Computed values

[DFT-r2SCAN] 4H-silicon carbide, Hf on the C site, 4H polytype, hexagonal (h) C site, neutral, Hf relaxed off the site, like an interstitial beside a vacancy: distance r(Hf–Si) to the 3 nearest Si atoms adjacent to Hf or to its site before relaxation = 2.32 angstrom, k_stretch(Hf–Si) for the 3 nearest Si neighbouring Hf or its starting site = 18.2 eV/Å², distance r(Hf–C) to the 3 nearest C atoms adjacent to Hf or to its site before relaxation = 2.34 angstrom, k_stretch(Hf–C) for the 3 nearest C neighbouring Hf or its starting site = 5.9 eV/Å², interatomic distance between Hf and the 4th nearest of the silicon atoms neighboring it or its starting position = 2.78 angstrom, longitudinal spring constant between hafnium and its 4th nearest silicon atom among the neighbors of its relaxed and initial positions = 3.7 eV/Å²